First-principles data

Sc-site Mg at the [001] symmetric tilt Σ5 (210) boundary in the L1₂ intermetallic Al₃Sc, Γ = 1/1.12 atoms/nm²; r2SCAN (remark: not checked against measurements); segregation energy from a substitutional site in bulk Al3Sc (negative if bound) (most stable site) -0.45 eV